1. Mo (molybdenum) (space group Im$\bar{3}$m, no. 229), random substitution of molybdenum by tungsten, concentration of 12.0 per 100 host sites, no thermal vibrations, isotropic average: PBEsol + Kubo-Greenwood (remark: the extrapolation to zero broadening is over 20% unsure; spin-orbit coupling, which is left out, would probably raise it) electrical resistivity in the T → 0 limit 0.67 uOhm cm, residual resistivity per unit defect concentration 0.056 μΩ cm per % of sites
2. cubic gallium(III) arsenide, vacancy–S defect pair ($\mathrm{v_{Ga}}$–$\mathrm{S_{As}}$), charge 0, spin 1, about Cs symmetry, nucleus: As with 3 Ga at 2.44 to 2.46 Å, with the most spin, mean of 2 alike: HSE06 hybrid DFT (remark: the ground state is unsure) arsenic-75 quadrupolar coupling constant C$_Q$ 80.8 MHz, η 0.25, Voronoi spin population of the atom 0.449 electrons, s-orbital spin population in the atom's PAW sphere 0.021 electrons, atomic p spin population ρ$_p$ (PAW sphere) 0.224 electrons